Q: What does r²SCAN give for an In atom (bonded to 6 O; 3.63 Å from the defect) at an O vacancy (charge 0; the missing O was bonded to 2 In and 2 Ga; nearest metals Ga at 1.5 Å, Ga at 1.7 Å, In at 2.5 Å, In at 2.7 Å and In at 3.6 Å) in amorphous In-Ga oxide (In:Ga = 3:1) (remark: not checked against measurements; a learned potential made the glass; with the core hole its sign may differ)?
A: The initial-state In 1s binding-energy shift (relative to its element's mean in the defect-free film) is -0.63 eV and the initial-state In 1s binding-energy shift (relative to the same atom without the defect) is 0.07 eV.

Q: What does r²SCAN give for a Zn atom (bonded to 5 O; to 4 O without the defect; 2.64 Å from the defect) at interstitial H (charge -1; as a hydroxyl; nearest metals Zn at 2.3 Å, Zn at 2.4 Å, Zn at 2.6 Å, Ga at 2.6 Å and Zn at 2.6 Å) in amorphous Ga-Zn mixed oxide with a molar Ga-to-Zn ratio of 1:5 (remark: such values missed their lab check; a learned potential made the glass; metals trap two of the electrons, and in HSE06 such forms are almost never as stable as charge +1; includes a lasting rearrangement of the glass)?
A: The quadrupole coupling C_Q of ⁶⁷Zn is 17.2 MHz and the field-gradient asymmetry η is 0.24.

Q: What does TASK give for H_i in the interfacial region of Si2N2O on Si(001) (depth 8.4 Å in Si (interface 1), bonded to 2 Si in charge state +1 and to 1 Si in charge state -1) (remark: one site in one model; the same calculation in HSE06 missed its lab check)?
A: The transition level above valence band of Si (+1/-1) is 0.66 eV.

Task: estimate the r2SCAN+rVV10 result for one Zr atom on free-standing monolayer 1T-PtS2 with one S vacancy in the upper face (remark: this method missed its lab check; at its deepest site the atom has taken the place of one Pt, which it pushed off; a lower state that displaces an atom of the sheet isn't counted).
Answer: binding energy (at its deepest site, against the free atom, positive if bound) 7.68 eV, energy relative to bulk Zr (at its deepest site) -1.72 eV and energy relative to an adatom on the pristine sheet (at its deepest site) -2.20 eV

Task: estimate the RPBE on r2SCAN geometries result for yttrium impurity atoms dissolved in zirconium boride (space group P6/mmm, #191) (element-rich limits at μ_i = μ_i(pure element) or where a vacancy formation energy reaches zero, other compounds neglected) (remark: the same calculation in r2SCAN missed its lab check; may not be converged with the cell's size; this route is in doubt).
Answer: equilibrium activation energy of diffusion by Zr vacancies, from its most stable site (Zr-rich) 10.95 eV and equilibrium activation energy of diffusion by Zr vacancies, from its most stable site (B-rich) 7.97 eV

Q: What does rev-vdW-DF2 on r2SCAN+rVV10 geometries give for one Hf atom on substrate-free graphene with a V_6 hole (one C6 ring removed) and one F attached to each of its 6 rim atoms (remark: not checked against measurements; a trap on the path costs more to leave)?
A: The barrier to pass through the sheet from where it lands is 0.21 eV.

Q: What does r2SCAN+rVV10 give for the reaction Ge-Ge + HCl → Ge-Cl + H-Ge of one molecule with one Ge-Ge bond in amorphous GeSe (at one 2.58 Å bond picked for a low transition state, with the attacked Ge bonded to 3 Se and 1 Ge, and the leaving Ge to 1 Se and 2 Ge at angles of 93° and 97° to the bond) (remark: this method missed its lab check on reaction energies; a learned potential made the glass; the attacked bond doesn't fully break)?
A: The free energy of reaction (each gas at 1 bar, 25 °C) is 0.74 eV, the free energy of reaction (each gas at 1 bar, 400 °C) is 1.33 eV and the free energy of reaction (each gas at 1 bar, 900 °C) is 2.08 eV.

Task: estimate the DFT-LDA result for polar orthorhombic (Pca21) ZrO2 with Ca on 3.12% of the cation sites and Nb on 6.25% of the cation sites (stress-free, one quasi-random Zr29Nb2CaO64 cell, uniform polarization reversal with oxygen crossing the cation planes, through Pbcm) (remark: not checked against measurements).
Answer: switching barrier 126.5 meV per formula unit, energy of the reversed state relative to the start, with the dopants left in place -0.1 meV per formula unit and spontaneous polarization (half the charge switched along c) 65.8 μC/cm²

Task: estimate the ωB97M(2) with measured sublimation enthalpies and rev-vdW-DF2's formation energy of the solid result for the reaction Ti(N(CH3)2)4(g) + 2 SiH3CH3(g) → TiSi2(s) + 2 HN(CH3)2(g) + 2 CH3NCH2(g) + 2 H2(g) + 2 CH4(g) (remark: the same calculation in ωB97M-V missed its lab check).
Answer: reaction enthalpy at 298 K 1.19 eV

Q: What does ωB97X-D3(BJ) give for the transition state of the gas-phase reaction Hf(MeCp)2(CH3)2 + Si(OH)(CH3)(OSiH3)2 → Hf(OSi(CH3)(OSiH3)2)(MeCp)2(CH3) + CH4 (singlet path; second reactant: a molecular model of a silanol beside a methyl; surface modeled: a low-k organosilicate)?
A: The H-C distance (forming bond) is 1.57 Å and the H-C Mayer bond order (forming bond) is 0.29.

Q: What does BEEF-vdW on rescaled rev-vdW-DF2 geometries give for outward diffusion of F at the Sc-terminated ScSi(010) surface (axes c < a < b, the most weakly bound atom of an adsorbed layer of 5.2 F atoms/nm² (3 per cell), with the others left on the surface, from its most stable site 2.15 to 4.3 Å deep to that up to 2.15 Å deep) (remark: not checked against measurements; not the effective barrier, as the route passes a lower minimum that would trap the atom)?
A: The energy of the saddle point relative to the starting site (without zero-point energy) is 1.70 eV.

Task: estimate the transition-state theory on RPBE with PBEsol's prefactor result for a single Pd adatom at a close-packed step of V(110) (remark: the same calculation in r2SCAN+rVV10 missed its lab check on barriers).
Answer: rate per path of descending the step by a hop (25 °C) 4e-06 s⁻¹, rate per path of descending the step by a hop (100 °C) 0.014 s⁻¹, rate per path of descending the step by a hop (250 °C) 160 s⁻¹ and rate per path of descending the step by a hop (400 °C) 28000 s⁻¹